According to PBEsol, ThCr2Si2-type Ir₂SmSi₂ has a mass density of 11.91 g/cm^3 and a DOS at E_F of 0.41 per eV per atom. At the r2SCAN level, Cu₂SiSe₃ (P1̄, no. 2) shows a mass density of 4.85 g/cm^3, a decomposition energy (negative if stable) of 103 meV atom⁻¹ and a cohesive energy E_c of 3.61 eV/atom. When Cu2SiSe3 (β, monoclinic, Cc) is measured, the density is 5.237 g/cm³ (X-ray density). According to r2SCAN, Mg₂KCsF₆ (P4/mmm, no. 123) has a mass density of 4.08 g/cm^3, a decomposition energy (negative if stable) of 32 meV atom⁻¹ and a cohesive energy E_c of 4.53 eV/atom. At the PBE level, L12 Co₃V shows a mass density of 8.73 g/cm^3, a decomposition energy (negative if stable) of -90 meV atom⁻¹, a cohesive energy E_c of 5.29 eV/atom and a DOS at E_F of 0.77 per eV per atom. At the r2SCAN+rVV10 level, LuBiO4 (I-4m2) shows a mass density of 7.93 g/cm^3, a decomposition energy (negative if stable) of 100 meV atom⁻¹ and a cohesive energy E_c of 5.25 eV/atom. At the r2SCAN level, Sm2Bi4O9 (P21212) (no spin) shows a mass density of 8.17 g/cm^3. According to r2SCAN, NiMgCa (P6̄2m, no. 189) has a mass density of 3.26 g/cm^3, a decomposition energy (negative if stable) of 77 meV atom⁻¹, a cohesive energy E_c of 2.87 eV/atom and a DOS at E_F of 0.42 per eV per atom. At the r2SCAN level, Th₂N₂Te (I4/mmm, no. 139) shows a mass density of 9.28 g/cm^3 and a cohesive energy E_c of 6.83 eV/atom. In the lab, Th2N2Te (I4/mmm) shows a density of 9.44 g/cm³ (U2N2Sb type, X-ray density, X-ray diffraction). According to r2SCAN, CrCa₁₉S₂₀ (Aem2, no. 39) has a mass density of 2.65 g/cm^3, a decomposition energy (negative if stable) of 21 meV atom⁻¹ and a cohesive energy E_c of 4.92 eV/atom. According to optB86b-vdW, Y2GeI2 (R-3m) has a mass density of 5.23 g/cm^3 and a decomposition energy (negative if stable) of -47 meV atom⁻¹. At the r2SCAN+rVV10 level, SrNaAs (P6̄2m, no. 189) shows a mass density of 3.85 g/cm^3, a decomposition energy (negative if stable) of -78 meV atom⁻¹ and a cohesive energy E_c of 3.12 eV/atom. According to r2SCAN+rVV10, UPd₃S₄ (Pm3̄n, no. 223) has a mass density of 7.72 g/cm^3, a decomposition energy (negative if stable) of -20 meV atom⁻¹, a cohesive energy E_c of 4.93 eV/atom and a DOS at E_F of 0.27 per eV per atom. At the r2SCAN level, UAcO₄ (P4/mmm, no. 123) shows a mass density of 10.08 g/cm^3, a decomposition energy (negative if stable) of 117 meV atom⁻¹, a cohesive energy E_c of 7.01 eV/atom and a DOS at E_F of 0.20 per eV per atom. At the r2SCAN+rVV10 level, BiTeCl (P6₃mc, no. 186) shows a mass density of 6.23 g/cm^3, a decomposition energy (negative if stable) of -27 meV atom⁻¹ and a cohesive energy E_c of 2.84 eV/atom. At the HSE06+D3 level, Sn₂Tl₂TeS₂ (R3̄m, no. 166) shows a mass density of 7.19 g/cm^3. At the r2SCAN level, MoTiGeC (P3m1, no. 156) shows a mass density of 7.12 g/cm^3, a decomposition energy (negative if stable) of 196 meV atom⁻¹, a cohesive energy E_c of 5.83 eV/atom and a DOS at E_F of 0.77 per eV per atom. According to r2SCAN, NiLa₄N (Cmcm, no. 63) has a mass density of 6.60 g/cm^3, a cohesive energy E_c of 4.77 eV/atom and a DOS at E_F of 0.705 per eV per atom. At the r2SCAN level, ZnK₂S₂ (Ibam, no. 72) shows a mass density of 2.63 g/cm^3, a decomposition energy (negative if stable) of -48 meV atom⁻¹ and a cohesive energy E_c of 3.09 eV/atom. At the r2SCAN level, BeIr₂KB (I4mm, no. 107) shows a mass density of 7.89 g/cm^3, a decomposition energy (negative if stable) of 127 meV atom⁻¹, a cohesive energy E_c of 5.29 eV/atom and a DOS at E_F of 0.22 per eV per atom. At the r2SCAN level, MgZr (Pm-3m) shows a mass density of 4.40 g/cm^3 and a DOS at E_F of 0.485 per eV per atom. According to r2SCAN, TaO₅P (P4/n, no. 85) has a mass density of 5.85 g/cm^3, a decomposition energy (negative if stable) of 21 meV atom⁻¹ and a cohesive energy E_c of 6.41 eV/atom. At the r2SCAN level, RhSrGe (Pnma, no. 62) shows a mass density of 5.89 g/cm^3, a cohesive energy E_c of 4.41 eV/atom and a DOS at E_F of 0.299 per eV per atom. According to PBE, Os₃Pa (Pm3̄m, no. 221) has a mass density of 19.70 g/cm^3, a decomposition energy (negative if stable) of 102 meV atom⁻¹, a cohesive energy E_c of 8.17 eV/atom and a DOS at E_F of 1.08 per eV per atom. According to r2SCAN, Co₄W₂Rb₃As₆ (I4/mmm, no. 139) has a mass density of 6.78 g/cm^3, a cohesive energy E_c of 3.94 eV/atom and a DOS at E_F of 0.299 per eV per atom. According to r2SCAN, BIBO (BiB₃O₆) has a mass density of 4.93 g/cm^3, a decomposition energy (negative if stable) of 12 meV atom⁻¹ and a cohesive energy E_c of 6.09 eV/atom. Experiment gives it a density of 5.01 g/cm³. According to r2SCAN, LaNi2Be2 (I4/mmm) has a mass density of 6.27 g/cm^3, a cohesive energy E_c of 4.32 eV/atom and a DOS at E_F of 0.556 per eV per atom. According to r2SCAN, TcLaSi (P4/nmm, no. 129) has a mass density of 6.68 g/cm^3, a decomposition energy (negative if stable) of -18 meV atom⁻¹, a cohesive energy E_c of 5.58 eV/atom and a DOS at E_F of 0.54 per eV per atom. At the r2SCAN level, FeNbB (P6̄2m, no. 189) shows a mass density of 7.94 g/cm^3, a decomposition energy (negative if stable) of 62 meV atom⁻¹, a cohesive energy E_c of 6.27 eV/atom and a DOS at E_F of 0.40 per eV per atom. At the r2SCAN+rVV10 level, CaHg2F6 (Immm) shows a mass density of 7.42 g/cm^3 and a cohesive energy E_c of 3.51 eV/atom. At the r2SCAN level, Cu₂TiSi₂ (I4/mmm, no. 139) shows a mass density of 5.71 g/cm^3, a cohesive energy E_c of 4.66 eV/atom and a DOS at E_F of 0.222 per eV per atom. At the r2SCAN level, Pd₃Ba₅H₂ (C2/m, no. 12) shows a mass density of 5.39 g/cm^3, a cohesive energy E_c of 3.21 eV/atom and a DOS at E_F of 0.475 per eV per atom. At the PBE level, AlBaGe (P6̄m2, no. 187) shows a mass density of 4.57 g/cm^3, a decomposition energy (negative if stable) of -11 meV atom⁻¹, a cohesive energy E_c of 3.50 eV/atom and a DOS at E_F of 0.53 per eV per atom.